Calculated properties

gaseous WO2Br2 was studied in PBE0-D3(BJ), where its R(W-O), central atom-ligand equals 1.686 Å, its R(W-Br), central atom-ligand equals 2.392 Å, its IAO partial charge of the central W atom equals 1.58 e and its net Bader charge on the W center equals 2.58 e.